## Cu3Ga4Se8 (space group P-4)
r²SCAN+rVV10 results
net spin moment: 0.00 Bohr magnetons per atom

## GdYBi22Cu8O48 (space group P1)
r²SCAN+U results
remark: the magnetic order is undecided
net spin moment: 0.09 Bohr magnetons per atom

## Na2W4O13 (space group P-1)
r2SCAN results
net spin moment: 0.00 Bohr magnetons per atom

## Sc3O (space group P63/mcm)
r2SCAN results
net spin moment: 0.00 Bohr magnetons per atom

## LuAuO2 (space group R-3m)
r2SCAN results
net spin moment: 0.00 Bohr magnetons per atom

## Na2MgGeO4 (space group Pc)
HSE06 results
net spin moment: 0.00 Bohr magnetons per atom

## KCuTe (space group P6_3/mmc)
r²SCAN+rVV10 results
net spin moment: 0.00 Bohr magnetons per atom

## Zr2N3H2 (space group R-3m)
rev-vdW-DF2 results
net spin moment: 0.00 Bohr magnetons per atom

## Sr2Cu2CoO2S2 (space group I4/mmm)
r2SCAN results
net spin moment: 0.00 Bohr magnetons per atom

## ordered K0.875Na0.125 (space group Fm-3m)
r2SCAN results
net spin moment: 0.00 Bohr magnetons per atom

## RbCdAs (space group P4/nmm)
r2SCAN results
net spin moment: 0.00 Bohr magnetons per atom

## Sr2GeO4 (space group I4/mmm)
r²SCAN+rVV10 results
net spin moment: 0.00 Bohr magnetons per atom